Relaxed structures from a DFT study of Al(CH3)3 adsorbed on Al-terminated θ-CuAl2(001) precovered with 6.8 I per nm²

They can include metastable forms and reference structures, such as a clean host or a free molecule. Learned potentials proposed many of the starting structures, and made any amorphous part.

A slab (Al65C3Cu24H9I10), relaxed in rev-vdW-DF2 with the first 48 atoms held:
111
Lattice="12.0884 0 0 0 12.0884 0 0 0 27.5" pbc="T T F"
Al 3.979 0.957 6
Al 10.023 0.957 6
Al 0.957 2.065 6
Al 7.001 2.065 6
Al 5.088 3.979 6
Al 11.132 3.979 6
Al 2.065 5.088 6
Al 8.11 5.088 6
Al 3.979 7.001 6
Al 10.023 7.001 6
Al 0.957 8.11 6
Al 7.001 8.11 6
Al 5.088 10.023 6
Al 11.132 10.023 6
Al 2.065 11.132 6
Al 8.11 11.132 6
Cu 0 0 7.218
Cu 6.044 0 7.218
Cu 3.022 3.022 7.218
Cu 9.066 3.022 7.218
Cu 0 6.044 7.218
Cu 6.044 6.044 7.218
Cu 3.022 9.066 7.218
Cu 9.066 9.066 7.218
Al 2.065 0.957 8.435
Al 8.11 0.957 8.435
Al 5.088 2.065 8.435
Al 11.132 2.065 8.435
Al 0.957 3.979 8.435
Al 7.001 3.979 8.435
Al 3.979 5.088 8.435
Al 10.023 5.088 8.435
Al 2.065 7.001 8.435
Al 8.11 7.001 8.435
Al 5.088 8.11 8.435
Al 11.132 8.11 8.435
Al 0.957 10.023 8.435
Al 7.001 10.023 8.435
Al 3.979 11.132 8.435
Al 10.023 11.132 8.435
Cu 0 0 9.653
Cu 6.044 0 9.653
Cu 3.022 3.022 9.653
Cu 9.066 3.022 9.653
Cu 0 6.044 9.653
Cu 6.044 6.044 9.653
Cu 3.022 9.066 9.653
Cu 9.066 9.066 9.653
Al 8.15 5.132 10.694
Al 0.907 8.151 10.71
Al 8.177 11.22 10.723
Al 3.934 0.952 10.799
Al 0.936 2.077 10.805
Al 5.159 3.92 10.781
Al 11.11 3.986 10.848
Al 3.904 6.942 10.772
Al 2.044 11.124 10.832
Al 10.075 0.977 10.918
Al 2.038 5.082 10.89
Al 10.023 6.999 10.868
Al 6.997 8.136 10.865
Al 11.099 10.013 10.939
Al 5.094 10.065 10.883
Al 7.06 2.07 10.954
Cu 6 0.125 12.147
Cu 3.025 3.03 12.119
Cu 6.069 6.074 12.09
Cu 12.058 6.058 12.103
Cu 9.04 9.019 12.121
Cu 2.98 9.067 12.066
Cu 9.137 2.938 12.241
Cu -0.001 12.017 12.192
Al 0.765 3.828 13.048
Al 5.013 8.083 12.989
Al 7.197 10.281 13.112
Al 3.868 11.168 13.128
Al 7.486 4.402 13.208
Al 4.156 4.944 13.152
Al 1.918 1.049 13.323
Al 1.597 7.459 13.269
Al 11.082 8.196 13.327
Al 9.995 11.088 13.342
Al 8.067 0.893 13.448
Al 10.113 5.118 13.366
Al 8.073 7.064 13.401
Al 4.638 1.754 13.529
Al 11.06 1.841 13.503
Al 1.13 10.151 13.45
I 5.87 3.719 15.194
I 2.936 6.229 15.249
I 5.415 9.712 15.163
I 10.193 9.618 15.622
I 2.873 1.718 15.803
I 11.192 5.365 15.792
I 7.411 0.619 16.001
I 11.096 1.409 16.033
I 7.529 6.927 15.972
I 1.797 10.099 15.987
H 8.649 3.385 17.61
C 8.621 4.016 18.515
H 7.727 4.657 18.451
H 9.42 7.501 18.577
H 12.039 3.091 18.669
Al 10.296 5.041 18.733
H 11.192 7.486 18.754
H 0.781 4.65 18.891
C 10.26 6.988 19.07
C 11.968 4.075 19.159
H 8.473 3.326 19.365
H 12.022 3.894 20.247
H 10.158 7.175 20.154

A slab (Al65C3Cu24H9I10), relaxed in rev-vdW-DF2 with the first 48 atoms held:
111
Lattice="12.0884 0 0 0 12.0884 0 0 0 27.5" pbc="T T F"
Al 3.979 0.957 6
Al 10.023 0.957 6
Al 0.957 2.065 6
Al 7.001 2.065 6
Al 5.088 3.979 6
Al 11.132 3.979 6
Al 2.065 5.088 6
Al 8.11 5.088 6
Al 3.979 7.001 6
Al 10.023 7.001 6
Al 0.957 8.11 6
Al 7.001 8.11 6
Al 5.088 10.023 6
Al 11.132 10.023 6
Al 2.065 11.132 6
Al 8.11 11.132 6
Cu 0 0 7.218
Cu 6.044 0 7.218
Cu 3.022 3.022 7.218
Cu 9.066 3.022 7.218
Cu 0 6.044 7.218
Cu 6.044 6.044 7.218
Cu 3.022 9.066 7.218
Cu 9.066 9.066 7.218
Al 2.065 0.957 8.435
Al 8.11 0.957 8.435
Al 5.088 2.065 8.435
Al 11.132 2.065 8.435
Al 0.957 3.979 8.435
Al 7.001 3.979 8.435
Al 3.979 5.088 8.435
Al 10.023 5.088 8.435
Al 2.065 7.001 8.435
Al 8.11 7.001 8.435
Al 5.088 8.11 8.435
Al 11.132 8.11 8.435
Al 0.957 10.023 8.435
Al 7.001 10.023 8.435
Al 3.979 11.132 8.435
Al 10.023 11.132 8.435
Cu 0 0 9.653
Cu 6.044 0 9.653
Cu 3.022 3.022 9.653
Cu 9.066 3.022 9.653
Cu 0 6.044 9.653
Cu 6.044 6.044 9.653
Cu 3.022 9.066 9.653
Cu 9.066 9.066 9.653
Al 8.15 5.132 10.693
Al 0.907 8.151 10.71
Al 8.177 11.22 10.723
Al 3.934 0.952 10.799
Al 0.936 2.077 10.805
Al 5.159 3.92 10.781
Al 11.11 3.986 10.848
Al 3.904 6.942 10.772
Al 2.044 11.124 10.832
Al 10.075 0.977 10.918
Al 2.038 5.082 10.89
Al 10.023 6.999 10.868
Al 6.997 8.136 10.865
Al 11.099 10.013 10.939
Al 5.094 10.065 10.883
Al 7.06 2.07 10.954
Cu 6 0.125 12.147
Cu 3.025 3.03 12.119
Cu 6.069 6.074 12.09
Cu 12.058 6.058 12.103
Cu 9.04 9.019 12.121
Cu 2.98 9.067 12.066
Cu 9.137 2.938 12.241
Cu 12.087 12.017 12.192
Al 0.765 3.827 13.048
Al 5.013 8.083 12.989
Al 7.197 10.281 13.112
Al 3.868 11.168 13.128
Al 7.486 4.402 13.208
Al 4.157 4.944 13.152
Al 1.918 1.049 13.323
Al 1.597 7.459 13.269
Al 11.082 8.196 13.328
Al 9.994 11.089 13.341
Al 8.067 0.893 13.448
Al 10.113 5.118 13.366
Al 8.074 7.064 13.401
Al 4.638 1.754 13.529
Al 11.06 1.841 13.503
Al 1.13 10.151 13.45
I 5.871 3.719 15.194
I 2.936 6.228 15.249
I 5.415 9.712 15.163
I 10.193 9.62 15.622
I 2.873 1.718 15.802
I 11.193 5.365 15.792
I 7.411 0.618 16.001
I 11.095 1.41 16.033
I 7.529 6.928 15.972
I 1.796 10.099 15.987
H 8.653 3.383 17.617
H 7.729 4.661 18.445
C 8.622 4.02 18.517
H 9.42 7.505 18.578
H 12.041 3.096 18.665
Al 10.298 5.045 18.734
H 11.193 7.491 18.747
H 0.782 4.654 18.892
C 10.263 6.992 19.068
C 11.969 4.079 19.158
H 8.471 3.337 19.372
H 12.024 3.895 20.246
H 10.165 7.181 20.152

A slab (Al65C3Cu24H9I10), relaxed in rev-vdW-DF2 with the first 48 atoms held:
111
Lattice="12.0884 0 0 0 12.0884 0 0 0 27.5" pbc="T T F"
Al 3.979 0.957 6
Al 10.023 0.957 6
Al 0.957 2.065 6
Al 7.001 2.065 6
Al 5.088 3.979 6
Al 11.132 3.979 6
Al 2.065 5.088 6
Al 8.11 5.088 6
Al 3.979 7.001 6
Al 10.023 7.001 6
Al 0.957 8.11 6
Al 7.001 8.11 6
Al 5.088 10.023 6
Al 11.132 10.023 6
Al 2.065 11.132 6
Al 8.11 11.132 6
Cu 0 0 7.218
Cu 6.044 0 7.218
Cu 3.022 3.022 7.218
Cu 9.066 3.022 7.218
Cu 0 6.044 7.218
Cu 6.044 6.044 7.218
Cu 3.022 9.066 7.218
Cu 9.066 9.066 7.218
Al 2.065 0.957 8.435
Al 8.11 0.957 8.435
Al 5.088 2.065 8.435
Al 11.132 2.065 8.435
Al 0.957 3.979 8.435
Al 7.001 3.979 8.435
Al 3.979 5.088 8.435
Al 10.023 5.088 8.435
Al 2.065 7.001 8.435
Al 8.11 7.001 8.435
Al 5.088 8.11 8.435
Al 11.132 8.11 8.435
Al 0.957 10.023 8.435
Al 7.001 10.023 8.435
Al 3.979 11.132 8.435
Al 10.023 11.132 8.435
Cu 0 0 9.653
Cu 6.044 0 9.653
Cu 3.022 3.022 9.653
Cu 9.066 3.022 9.653
Cu 0 6.044 9.653
Cu 6.044 6.044 9.653
Cu 3.022 9.066 9.653
Cu 9.066 9.066 9.653
Al 8.149 5.132 10.694
Al 0.907 8.15 10.71
Al 8.177 11.22 10.723
Al 3.934 0.952 10.798
Al 0.936 2.077 10.804
Al 5.159 3.92 10.781
Al 11.109 3.986 10.848
Al 3.904 6.941 10.772
Al 2.043 11.124 10.832
Al 10.075 0.977 10.918
Al 2.038 5.082 10.891
Al 10.022 6.998 10.868
Al 6.997 8.136 10.865
Al 11.099 10.013 10.939
Al 5.094 10.065 10.883
Al 7.06 2.07 10.954
Cu 6 0.125 12.147
Cu 3.025 3.03 12.119
Cu 6.07 6.074 12.091
Cu 12.057 6.057 12.105
Cu 9.039 9.019 12.121
Cu 2.979 9.066 12.066
Cu 9.137 2.938 12.241
Cu 12.087 12.017 12.192
Al 0.765 3.826 13.048
Al 5.012 8.082 12.989
Al 7.196 10.28 13.112
Al 3.867 11.168 13.127
Al 7.488 4.403 13.209
Al 4.157 4.944 13.152
Al 1.917 1.049 13.323
Al 1.596 7.459 13.269
Al 11.08 8.195 13.328
Al 9.994 11.088 13.342
Al 8.067 0.893 13.448
Al 10.117 5.115 13.375
Al 8.075 7.064 13.401
Al 4.637 1.754 13.528
Al 11.06 1.841 13.503
Al 1.129 10.151 13.45
I 5.87 3.718 15.193
I 2.932 6.225 15.249
I 5.412 9.712 15.162
I 10.191 9.617 15.623
I 2.872 1.717 15.803
I 11.183 5.363 15.806
I 7.408 0.616 15.999
I 11.093 1.407 16.032
I 7.525 6.928 15.972
I 1.794 10.098 15.987
H 8.62 3.357 17.613
H 7.689 4.637 18.43
C 8.581 3.996 18.511
H 9.378 7.483 18.605
H 11.995 3.068 18.683
Al 10.255 5.021 18.744
H 11.149 7.467 18.786
H 0.739 4.624 18.913
C 10.217 6.965 19.095
C 11.923 4.051 19.174
H 8.422 3.316 19.366
H 10.112 7.143 20.18
H 11.971 3.867 20.263

A slab (Al65C3Cu24H9I10), relaxed in rev-vdW-DF2 with the first 48 atoms held:
111
Lattice="12.0884 0 0 0 12.0884 0 0 0 27.5" pbc="T T F"
Al 3.979 0.957 6
Al 10.023 0.957 6
Al 0.957 2.065 6
Al 7.001 2.065 6
Al 5.088 3.979 6
Al 11.132 3.979 6
Al 2.065 5.088 6
Al 8.11 5.088 6
Al 3.979 7.001 6
Al 10.023 7.001 6
Al 0.957 8.11 6
Al 7.001 8.11 6
Al 5.088 10.023 6
Al 11.132 10.023 6
Al 2.065 11.132 6
Al 8.11 11.132 6
Cu 0 0 7.218
Cu 6.044 0 7.218
Cu 3.022 3.022 7.218
Cu 9.066 3.022 7.218
Cu 0 6.044 7.218
Cu 6.044 6.044 7.218
Cu 3.022 9.066 7.218
Cu 9.066 9.066 7.218
Al 2.065 0.957 8.435
Al 8.11 0.957 8.435
Al 5.088 2.065 8.435
Al 11.132 2.065 8.435
Al 0.957 3.979 8.435
Al 7.001 3.979 8.435
Al 3.979 5.088 8.435
Al 10.023 5.088 8.435
Al 2.065 7.001 8.435
Al 8.11 7.001 8.435
Al 5.088 8.11 8.435
Al 11.132 8.11 8.435
Al 0.957 10.023 8.435
Al 7.001 10.023 8.435
Al 3.979 11.132 8.435
Al 10.023 11.132 8.435
Cu 0 0 9.653
Cu 6.044 0 9.653
Cu 3.022 3.022 9.653
Cu 9.066 3.022 9.653
Cu 0 6.044 9.653
Cu 6.044 6.044 9.653
Cu 3.022 9.066 9.653
Cu 9.066 9.066 9.653
Al 8.148 5.132 10.692
Al 0.907 8.152 10.709
Al 8.177 11.219 10.723
Al 3.933 0.952 10.798
Al 0.934 2.081 10.809
Al 5.156 3.922 10.783
Al 3.901 6.939 10.772
Al 2.043 11.124 10.832
Al 10.075 0.977 10.913
Al 11.109 3.991 10.865
Al 2.033 5.08 10.895
Al 10.02 6.997 10.866
Al 6.998 8.133 10.865
Al 11.099 10.014 10.938
Al 5.095 10.064 10.882
Al 7.057 2.072 10.952
Cu 6 0.123 12.146
Cu 3.021 3.033 12.121
Cu 6.069 6.076 12.092
Cu 12.058 6.063 12.101
Cu 9.037 9.015 12.121
Cu 2.981 9.066 12.065
Cu 9.136 2.942 12.238
Cu 0 12.02 12.192
Al 5.013 8.083 12.986
Al 0.772 3.849 13.083
Al 7.194 10.276 13.111
Al 3.87 11.167 13.126
Al 7.492 4.409 13.207
Al 4.156 4.945 13.154
Al 1.921 1.052 13.32
Al 1.602 7.456 13.268
Al 11.088 8.197 13.312
Al 9.999 11.084 13.336
Al 8.076 0.891 13.429
Al 10.121 5.123 13.381
Al 8.07 7.067 13.422
Al 1.131 10.151 13.447
Al 4.643 1.758 13.521
Al 11.069 1.864 13.482
I 5.876 3.717 15.189
I 5.421 9.698 15.165
I 2.919 6.214 15.252
I 10.197 9.584 15.612
I 2.901 1.704 15.805
I 11.154 5.238 15.786
I 7.427 0.611 15.978
I 11.157 1.29 16.024
I 7.545 6.91 16.004
I 1.802 10.091 15.984
H 8.583 3.71 17.316
C 8.621 3.488 18.395
H 7.661 3.02 18.668
H 0.023 4.083 18.659
Al 10.169 2.338 18.831
H 9.079 12.055 18.794
H 8.684 4.462 18.91
H 0.672 2.471 19.051
C 11.92 3.161 19.23
H 10.792 11.931 19.265
C 9.884 0.458 19.364
H 11.961 3.436 20.3
H 9.589 0.42 20.428

A slab (Al65C3Cu24H9I10), relaxed in rev-vdW-DF2 with the first 48 atoms held:
111
Lattice="12.0884 0 0 0 12.0884 0 0 0 27.5" pbc="T T F"
Al 3.979 0.957 6
Al 10.023 0.957 6
Al 0.957 2.065 6
Al 7.001 2.065 6
Al 5.088 3.979 6
Al 11.132 3.979 6
Al 2.065 5.088 6
Al 8.11 5.088 6
Al 3.979 7.001 6
Al 10.023 7.001 6
Al 0.957 8.11 6
Al 7.001 8.11 6
Al 5.088 10.023 6
Al 11.132 10.023 6
Al 2.065 11.132 6
Al 8.11 11.132 6
Cu 0 0 7.218
Cu 6.044 0 7.218
Cu 3.022 3.022 7.218
Cu 9.066 3.022 7.218
Cu 0 6.044 7.218
Cu 6.044 6.044 7.218
Cu 3.022 9.066 7.218
Cu 9.066 9.066 7.218
Al 2.065 0.957 8.435
Al 8.11 0.957 8.435
Al 5.088 2.065 8.435
Al 11.132 2.065 8.435
Al 0.957 3.979 8.435
Al 7.001 3.979 8.435
Al 3.979 5.088 8.435
Al 10.023 5.088 8.435
Al 2.065 7.001 8.435
Al 8.11 7.001 8.435
Al 5.088 8.11 8.435
Al 11.132 8.11 8.435
Al 0.957 10.023 8.435
Al 7.001 10.023 8.435
Al 3.979 11.132 8.435
Al 10.023 11.132 8.435
Cu 0 0 9.653
Cu 6.044 0 9.653
Cu 3.022 3.022 9.653
Cu 9.066 3.022 9.653
Cu 0 6.044 9.653
Cu 6.044 6.044 9.653
Cu 3.022 9.066 9.653
Cu 9.066 9.066 9.653
Al 8.15 5.133 10.693
Al 0.907 8.151 10.71
Al 8.177 11.22 10.723
Al 3.934 0.952 10.799
Al 0.936 2.077 10.805
Al 5.159 3.92 10.781
Al 11.109 3.986 10.848
Al 3.904 6.942 10.772
Al 2.044 11.124 10.832
Al 10.075 0.977 10.918
Al 2.038 5.082 10.89
Al 10.023 6.999 10.868
Al 6.997 8.136 10.865
Al 11.099 10.013 10.939
Al 5.094 10.066 10.883
Al 7.06 2.07 10.954
Cu 6 0.125 12.147
Cu 3.025 3.03 12.119
Cu 6.069 6.074 12.09
Cu 12.058 6.058 12.104
Cu 9.04 9.019 12.121
Cu 2.98 9.067 12.066
Cu 9.137 2.938 12.241
Cu 12.087 12.017 12.192
Al 0.765 3.827 13.048
Al 5.013 8.083 12.989
Al 7.197 10.281 13.112
Al 3.868 11.168 13.127
Al 7.486 4.402 13.208
Al 4.157 4.944 13.152
Al 1.918 1.049 13.323
Al 1.597 7.459 13.269
Al 11.081 8.197 13.328
Al 9.994 11.089 13.341
Al 8.067 0.894 13.449
Al 10.113 5.117 13.368
Al 8.074 7.064 13.401
Al 4.638 1.755 13.529
Al 11.06 1.841 13.503
Al 1.129 10.151 13.451
I 5.871 3.72 15.194
I 2.936 6.228 15.249
I 5.414 9.713 15.162
I 10.192 9.621 15.622
I 2.875 1.715 15.803
I 11.19 5.366 15.795
I 7.411 0.619 16.002
I 11.096 1.411 16.033
I 7.529 6.929 15.972
I 1.796 10.098 15.988
H 8.647 3.38 17.621
H 7.724 4.661 18.446
C 8.616 4.019 18.52
H 9.418 7.503 18.586
H 12.03 3.089 18.671
Al 10.293 5.043 18.737
H 11.19 7.487 18.757
H 0.777 4.645 18.893
C 10.26 6.989 19.075
C 11.962 4.072 19.162
H 8.464 3.339 19.376
H 10.161 7.175 20.16
H 12.017 3.892 20.25
